When Zr2Li3Ga in Fmmm is calculated with MACE-MPA-0 (machine-learned potential), the G_H is 27.50 GPa, the Young's modulus E in the Hill approximation is 71.39 GPa, the Poisson's ratio (Voigt–Reuss–Hill average) is 0.298, the longitudinal wave velocity of the polycrystalline aggregate is 4.728 km/s, the isotropic aggregate V_S is 2.535 km/s and the elastic-constant Debye temperature T_D is 323.7 K.
When Hf2ZrW3N6 in P-62m is calculated with PET-OMat-S (machine-learned potential), the G_H is 185.4 GPa, the Young's modulus E in the Hill approximation is 461.1 GPa, the second-order elastic constant C11 is 553.2 GPa, the second-order elastic constant C12 is 138.3 GPa, the second-order elastic constant C13 is 185.0 GPa and the second-order elastic constant C33 is 574.5 GPa.
We ran PET-OMat-S (machine-learned potential) on In2ScPd3 in P4/mmm and found that its G_H is 29.70 GPa, its Young's modulus E in the Hill approximation is 81.35 GPa, its second-order elastic constant C11 is 120.1 GPa, its second-order elastic constant C12 is 100.6 GPa, its second-order elastic constant C13 is 88.31 GPa and its second-order elastic constant C33 is 141.7 GPa.
We ran PET-OMat-S (machine-learned potential) on MnFeCoNi5 in P4/mmm and found that its G_H is 91.95 GPa, its Young's modulus E in the Hill approximation is 235.7 GPa, its second-order elastic constant C11 is 242.4 GPa, its second-order elastic constant C12 is 149.8 GPa, its second-order elastic constant C13 is 143.3 GPa and its second-order elastic constant C33 is 263.4 GPa.
When PdSe6Br2 in P-1 is calculated with r²SCAN+rVV10, the G_H is 10.17 GPa, the Young's modulus E in the Hill approximation is 26.27 GPa and the Poisson's ratio (Voigt–Reuss–Hill average) is 0.292.
When LiFeN in Pmn21 is calculated with SevenNet-0 (machine-learned potential), the G_H is 30.21 GPa, the Young's modulus E in the Hill approximation is 83.08 GPa, the Poisson's ratio (Voigt–Reuss–Hill average) is 0.375, the longitudinal wave velocity of the polycrystalline aggregate is 5.738 km/s, the isotropic aggregate V_S is 2.565 km/s and the elastic-constant Debye temperature T_D is 410.3 K.
When CsNa2SbSe4 in I-42m is calculated with MACE-MPA-0 (machine-learned potential), the G_H is 8.15 GPa, the Young's modulus E in the Hill approximation is 20.92 GPa, the second-order elastic constant C11 is 30.80 GPa, the second-order elastic constant C12 is 13.01 GPa, the second-order elastic constant C13 is 9.84 GPa and the second-order elastic constant C33 is 21.57 GPa.
When CaPt2ZnGa in P4/nmm is calculated with PET-OMat-S (machine-learned potential), the G_H is 28.87 GPa, the Young's modulus E in the Hill approximation is 79.07 GPa, the second-order elastic constant C11 is 122.2 GPa, the second-order elastic constant C12 is 78.68 GPa, the second-order elastic constant C13 is 92.04 GPa and the second-order elastic constant C33 is 152.5 GPa.